{"compound": "CoPb2", "space_group": "Fddd", "method": "DFT-PBEsol", "density of states within about 0.4 eV of the Fermi energy [states/eV per atom]": 0.924, "degree of spin polarisation around E_F [%]": -11.84, "maximum site-projected spin moment [μB]": 0.312}
{"compound": "InPbSb", "space_group": "Cm", "method": "TM", "density of states within about 0.4 eV of the Fermi energy [states/eV per atom]": 0.480}
{"compound": "C4H2N2S4", "space_group": "No. 14", "system": "under an applied pressure of 4.5 GPa", "method": "r2SCAN-L", "density of states within about 0.4 eV of the Fermi energy [states/eV per atom]": 0.203}
{"compound": "GaB2As3", "space_group": "No. 186", "system": "lattice parameters set to AlB2As3 values", "method": "DFT-PBEsol", "density of states within about 0.4 eV of the Fermi energy [states/eV per atom]": 0.117}
{"compound": "YFeIn5", "space_group": "No. 123", "method": "DFT-r2SCAN", "density of states within about 0.4 eV of the Fermi energy [states/eV per atom]": 0.378, "G_H [GPa]": 36.38, "Young's modulus E in the Hill approximation [GPa]": 91.91, "maximum site-projected spin moment [μB]": 2.601, "Poisson's ratio (Voigt–Reuss–Hill average)": 0.263, "isotropic aggregate V_P [km s⁻¹]": 3.894}
{"compound": "AgTiSnS4", "space_group": "No. 74", "system": "uniaxial [001] strain of -1%", "method": "DFT-PBEsol", "density of states within about 0.4 eV of the Fermi energy [states/eV per atom]": 0.325, "E_strained − E_unstrained [meV atom⁻¹]": 0.376, "longitudinal stress in uniaxial tension (+) or compression (−) [GPa]": -0.543}
{"compound": "Co6Al5Ga3", "space_group": "No. 6", "system": "ordering with Pm symmetry, 75% of pairs unlike", "method": "DFT-HSE06", "density of states within about 0.4 eV of the Fermi energy [states/eV per atom]": 0.457}
{"compound": "Hf5Ti3Ta6", "space_group": "No. 6", "system": "lattice parameters set to Hf5Ti3Mo6 values", "method": "HSE12s", "density of states within about 0.4 eV of the Fermi energy [states/eV per atom]": 0.929}
{"compound": "NbMnSe5", "space_group": "No. 11", "method": "BEEF-vdW", "remark": "not the ground state", "density of states within about 0.4 eV of the Fermi energy [states/eV per atom]": 0.357, "degree of spin polarisation around E_F [%]": 45.87, "maximum site-projected spin moment [μB]": 3.463}
{"compound": "As (arsenic)", "space_group": "No. 221", "method": "MS2", "density of states within about 0.4 eV of the Fermi energy [states/eV per atom]": 0.304}
{"compound": "Nb3SnS5Se3", "space_group": "No. 156", "system": "under an applied pressure of 1.5 GPa", "method": "rev-vdW-DF2", "density of states within about 0.4 eV of the Fermi energy [states/eV per atom]": 0.501}
{"compound": "SnIn4Te7", "space_group": "No. 164", "system": "lattice parameters set to SnSb4Te7 values", "method": "revTPSS", "density of states within about 0.4 eV of the Fermi energy [states/eV per atom]": 0.356}
{"compound": "RhCo3Ni2Ga6", "space_group": "No. 139", "system": "-3% (110) biaxial strain", "method": "DFT-PBEsol", "remark": "doubtful: the cells may be in different spin or electronic states, so their differences needn't come from the stated change", "density of states within about 0.4 eV of the Fermi energy [states/eV per atom]": 0.568}
{"compound": "Ag8In3Sn", "space_group": "No. 160", "system": "+3% [0001] uniaxial strain, lateral dimensions fixed", "method": "DFT-PBEsol", "density of states within about 0.4 eV of the Fermi energy [states/eV per atom]": 0.354, "E_strained − E_unstrained [meV atom⁻¹]": 6.168, "longitudinal stress in uniaxial tension (+) or compression (−) [GPa]": 3.391}
{"compound": "Mn3Al2B2", "space_group": "Cmmm", "system": "no spin", "method": "TASK", "density of states within about 0.4 eV of the Fermi energy [states/eV per atom]": 0.752}
{"compound": "NpSi3", "space_group": "P4/mmm", "method": "BEEF-vdW", "density of states within about 0.4 eV of the Fermi energy [states/eV per atom]": 1.138, "maximum site-projected spin moment [μB]": 3.027}